DFT results

## wurtzite GaN [P63mc, hexagonal], tin–vacancy complex (Sn_Ga–V_Ga), charge 0, spin 1, about Cs symmetry, nucleus: Ga with 4 N at 1.93 to 1.95 Å, 1.93 Å from the atom with the most spin, mean of 2 alike
DD-PBE0 on HSE06 geometries results
remark: the isotropic part lacks core polarization
A_iso(⁶⁹Ga): -50.4 MHz
anisotropic part (A∥ − a_iso)/2 of the ⁶⁹Ga hyperfine interaction: 0.46 MHz